transition-state theory on HSE06-D3(BJ)//r2SCAN+rVV10 with a ωB97M-V cluster correction gives the etch step (*O)3SiF + H2O(g) → (*O)2SiF(OH) + *OH (H2O breaking the Si-O back bond) on amorphous SiO2 with 4.1 F per nm² (at the Si that starts bonded to F at 1.56, O at 1.61, O at 1.62 and O at 1.64 Å, whose 1.62 Å bond breaks, 1.45 nm² cell) (remark: r2SCAN+rVV10 missed its lab check on barriers; one patch of a glass that a learned potential made; one site of one small amorphous model; the surface is metastable, as it has a lower form) a log base 10 of the number of barrier crossings per second per open site from the gas at 25 °C and 1 Torr of -15.2, a log base 10 of the number of barrier crossings per second per open site from the gas at 250 °C and 1 Torr of -7.9, a log base 10 of the number of barrier crossings per second per open site from the gas at 600 °C and 1 Torr of -3.9, a log10 of the elementary-step rate constant in s⁻¹ from the adsorbed state at T = 25 °C of -8.8 and a log10 of the elementary-step rate constant in s⁻¹ from the adsorbed state at T = 250 °C of -0.2.